* YbCd2Sb2 in P-3m1: DFT-LDA density of states within about 0.2 eV of the Fermi energy 1.516 states/eV per atom
* La3Zn2Ga in P4/mmm, +1.5% biaxial strain in the (100) plane: r2SCAN meta-GGA lowest zone-center optical phonon frequency (negative if imaginary) 55.70 1/cm